Computed values

Q: What does RPBE on r2SCAN geometries give for lithium interstitial in amorphous Ta50Si20N30 (relaxed from the largest voids, mean over sites) (remark: the same calculation in r2SCAN missed its lab check; a learned potential made the glass; single hops understate the barrier to diffusion)?
A: The single-hop diffusion barrier, easiest hop is 1.06 eV and the solution energy at the transition state of the lowest-barrier hop (bulk Li reference) is 1.09 eV.

Task: estimate the r2SCAN result for tungsten interstitial in amorphous W39Si23N38 (relaxed from the largest voids, mean over sites) (remark: this method missed its lab check; a learned potential made the glass; the glass settled further at some sites; other atoms move most in some hops; single hops understate the barrier to diffusion).
Answer: single-hop diffusion barrier, easiest hop 2.17 eV and solution energy at the transition state of the lowest-barrier hop (bulk W reference) 2.66 eV

Q: What does r2SCAN give for silver interstitial in amorphous Ta4N (relaxed from the largest voids, mean over sites) (remark: this method missed its lab check; a learned potential made the glass; other atoms move most in some hops; single hops understate the barrier to diffusion)?
A: The single-hop diffusion barrier, easiest hop is 2.13 eV and the solution energy at the transition state of the lowest-barrier hop (bulk Ag reference) is 3.18 eV.

Task: estimate the r2SCAN result for iridium interstitial in amorphous Ti35Al15N50 (relaxed from the largest voids, mean over sites) (remark: this method missed its lab check; a learned potential made the glass; single hops understate the barrier to diffusion).
Answer: single-hop diffusion barrier, easiest hop 1.73 eV and solution energy at the transition state of the lowest-barrier hop (bulk Ir reference) 2.61 eV

Q: What does RPBE on r2SCAN geometries give for molybdenum interstitial in amorphous Ti37Al27C36 (relaxed from the largest voids, mean over sites) (remark: the same calculation in r2SCAN missed its lab check; a learned potential made the glass; single hops understate the barrier to diffusion)?
A: The single-hop diffusion barrier, easiest hop is 1.50 eV and the solution energy at the transition state of the lowest-barrier hop (bulk Mo reference) is 1.80 eV.

Q: What does RPBE on r2SCAN geometries give for rhodium interstitial in amorphous Ni55W45 (relaxed from the largest voids, mean over sites) (remark: the same calculation in r2SCAN missed its lab check; a learned potential made the glass; other atoms move most in some hops; some hops don't start from their lowest state; single hops understate the barrier to diffusion)?
A: The single-hop diffusion barrier, easiest hop is 1.94 eV.

Q: What does PBEsol on r2SCAN geometries give for ruthenium interstitial in amorphous Ta40W35Si25 (relaxed from the largest voids, mean over sites) (remark: the same calculation in r2SCAN missed its lab check; a learned potential made the glass; other atoms move most in some hops; the glass settled further at some sites; single hops understate the barrier to diffusion)?
A: The single-hop diffusion barrier, easiest hop is 1.35 eV and the solution energy at the transition state of the lowest-barrier hop (bulk Ru reference) is 1.32 eV.

Q: What does RPBE on r2SCAN geometries give for ruthenium interstitial in amorphous NbN (relaxed from the largest voids, mean over sites) (remark: the same calculation in r2SCAN missed its lab check; a learned potential made the glass; the glass settled further at some sites; single hops understate the barrier to diffusion)?
A: The single-hop diffusion barrier, easiest hop is 1.71 eV and the solution energy at the transition state of the lowest-barrier hop (bulk Ru reference) is 2.34 eV.